Q: What does hybrid DFT (HSE06) give for a-In-Ga-O (In:Ga = 1:2) containing an O_i defect (site hosting a peroxide anion at net defect charge 0, cation–O distances 1.95 Å (Ga) and 2.18 Å (In) for one atom, 2.14 and 2.15 Å (both In) for the other, electron chemical potential at the CBM, ½O2 reference state) (remark: a learned potential made the glass; not checked against measurements, and a related check on crystals missed; one site in one model; includes a lasting rearrangement of the glass)?
A: The energy of formation for charge state -2 is -1.46 eV.

Q: What does HSE06-D3(BJ)//r2SCAN+rVV10 give for the reaction O-W(NtBu)2(NMe2)* + H2S → O-W(NtBu)2(SH)* + HNMe2 (co-reactant's ligand exchange; following O-H* + W(NtBu)2(NMe2)2 → O-W(NtBu)2(NMe2)* + HNMe2; the grafted W is bonded to one O of the surface) on hydroxylated α-cristobalite SiO2(101) (single silanols, 4.9 OH/nm²) (periodic cell with a 1.63 nm² cross section) (remark: not checked against measurements)?
A: The adsorption energy E_ads of the reactant (negative = exothermic) is -0.55 eV, the ΔE_rxn (separated reactants → separated products) is -0.10 eV, the E(adsorbed products before desorption) − E(separated reactants) is -0.82 eV and the E_des of the gas-phase product is 0.72 eV.

Q: What does RPBE-D3(0) on r2SCAN+rVV10 geometries give for an isolated CO molecule on free-standing 1L h-BN with an 16-atom pyrene-type pore whose 10 rim atoms are each bonded to one H (the defect, once relaxed, is different on its two sides, one of which is termed upper) (remark: r2SCAN+rVV10 missed its lab check on the few such cases measured)?
A: The upper-side physisorption energy E_ads, negative for binding is -0.218 eV.

Q: What does hybrid DFT (HSE06) give for C_Si-P_Si in 4H-carborundum (most favourable atomic arrangement for each defect charge) (remark: not checked against measurements)?
A: The ε(+/-) − Ev is 2.97 eV, the linear pressure coefficient of ε(+1/-1) − E_VBM is 18 meV/GPa and the pressure coefficient of the depth of the (+1/-1) charge transition level below the conduction band edge is -15 meV/GPa.

Task: estimate the r2SCAN on r2SCAN+rVV10 geometries result for an F atom (bonded to Cl) of intact adsorbed ClF3 on hydroxylated monoclinic ZrO2(-111) surface (4.5 bridging OH/nm²) (at a coverage of 0.75/nm²) (remark: at best metastable, as a reacted form is lower).
Answer: ground-state Bader charge of F -0.47 e

Task: estimate the r2SCAN+rVV10//rev-vdW-DF2 result for *SiF2CH3 → *SiFCH3 + *F on the Si/Ti-terminated Ti5Si3(0001) facet (remark: not checked against measurements; run without spin, with rev-vdW-DF2's change with spin added; the program warned about an electronic state).
Answer: reaction energy for separately adsorbed reactants and products -0.76 eV

Task: estimate the HSE06 on r2SCAN geometries result for an O atom (bonded to 1 In and 2 Zn; to 2 In and 2 Zn without the defect; 2.69 Å from the defect) at an O vacancy (charge +2; the missing O was bonded to 4 Zn; nearest metals Zn at 2.0 Å, Zn at 2.1 Å, Zn at 2.1 Å, Zn at 2.3 Å and Ga at 3.3 Å) in amorphous In-Ga-Zn oxide (In:Ga:Zn = 5:1:6) (remark: such values missed their lab check; a learned potential made the glass).
Answer: C_Q (e²qQ/h) of ¹⁷O -5.37 MHz

Task: estimate the binary-encounter-Bethe (BEB) theory on G0W0 levels//ωB97X-D3(BJ) result for gaseous IrMe(CO)2 (name: dicarbonyl(methyl)iridium) (remark: not checked against measurements).
Answer: Maxwellian-averaged ionization rate coefficient at an electron temperature of 2 eV 6.4e-16 m³/s, Maxwellian-averaged ionization rate coefficient at an electron temperature of 3 eV 4.3e-15 m³/s, Maxwellian-averaged ionization rate coefficient at an electron temperature of 5 eV 2.4e-14 m³/s and Maxwellian-averaged ionization rate coefficient at an electron temperature of 10 eV 1.2e-13 m³/s

Task: estimate the harmonic transition-state theory on optB88-vdW//rev-vdW-DF2 result for CH2CN(ads) → CH2(ads) + CN(ads) on mixed-terminated (Hf/N) HfN(100) (remark: the same calculation in rev-vdW-DF2 missed its lab check on barriers).
Answer: log10 of the forward rate constant in s⁻¹ at 200 °C -2.6, log10 of the forward rate constant in s⁻¹ at 300 °C 0.1, log10 of the forward rate constant in s⁻¹ at 400 °C 2.0 and log10 of the backward rate constant in site⁻¹ s⁻¹ at 300 °C and unit coverages 4.8

Task: estimate the hybrid DFT (HSE06) result for Cd_Y in rhombohedral yttrium oxide fluoride.
Answer: minimum Cd–O interatomic distance in charge state +1 2.14 Å, magnitude of the Cd displacement from its lattice site for defect charge +1 0.44 Å, minimum Cd–O interatomic distance in charge state -3 2.46 Å, magnitude of the Cd displacement from its lattice site for defect charge -3 0.46 Å, minimum Cd–O interatomic distance in charge state -4 2.48 Å and magnitude of the Cd displacement from its lattice site for defect charge -4 0.57 Å

Task: estimate the DD-PBE0 on HSE06 geometries result for Bi_La in hexagonal lanthanum sesquioxide [P-3m1, No. 164] (charge +1, spin 1/2, about C3v symmetry, nucleus: O with 1 Bi at 2.14 Å and 3 La at 2.48 to 2.61 Å, with the most spin, mean of 3 alike) (remark: this charge is never the stable one).
Answer: isotropic part of the ¹⁷O hyperfine tensor -31.4 MHz, ¹⁷O anisotropic HFCC A_aniso (A∥ = A_iso + 2A_aniso) -31.3 MHz, ¹⁷O quadrupolar coupling constant CQ -6.15 MHz and Voronoi spin population of the atom 0.191 electrons

Q: What does r2SCAN+rVV10 give for the band of the Hf-N stretch of NH bonded to three Hf (mixed with the bend of NH bonded to three Hf; the higher in wavenumber of 2 such; one mode per cell) at the reacting site after the step N-H* + HfCl4 → N-HfCl3* + HCl on aminated monoclinic HfO2(001) with 3.8 bridging NH2 and 3.8 bridging OH per nm² (lateral cell size 1.1 nm²) (remark: not checked against measurements; the product may have lower forms)?
A: The out-of-plane IR intensity per cell is 8.6 km/mol.

Task: estimate the transition-state theory on RPBE with r2SCAN+rVV10's prefactor result for a single adatom of W at a step of type A (square microfacet) on Ag(111) (remark: the same calculation in r2SCAN+rVV10 missed its lab check on barriers; the adatom is metastable, as it's lower once it enters or rearranges the surface).
Answer: single-path hop rate of a step-attached adatom along the step foot at 25 °C 960000 s⁻¹, single-path hop rate of a step-attached adatom along the step foot at 100 °C 1.8e+07 s⁻¹, single-path hop rate of a step-attached adatom along the step foot at 250 °C 5.3e+08 s⁻¹ and single-path hop rate of a step-attached adatom along the step foot at 400 °C 3.4e+09 s⁻¹

Q: What does rev-vdW-DF2 give for the reaction MoCp2* → Mo(cyclo[CCHCHCHCH])(Cp)* + H* on Si-terminated hexagonal MoSi2(10-11) (remark: this method missed its lab check; the surface itself rearranges; a lower path, on which other bonds change too, may exist; a much lower path may exist)?
A: The activation energy (Ea) relative to the adsorbed reactant state is 1.59 eV.

Q: What does HISS give for N_O-H_i in cubic diindium trioxide (spin magnetic moments of 1 and 0 μB in charge states +1 and 0, respectively, metastable in charge state 0) (remark: one charge is never the lowest (negative U); this method missed its lab check)?
A: The ε(+/0) − Ev is 2.15 eV and the Ec − ε(+/0) is 1.40 eV.

Q: What does ωB97M-V//ωB97X-D3(BJ) give for the gas-phase dissociation ZrCl3(dmae)⁺ (rearranged) → ZrCl2(dmae) + Cl⁺ (dmae: 2-dimethylaminoethoxo) (remark: not checked against measurements)?
A: The reaction energy for dissociation at 0 K is 9.51 eV.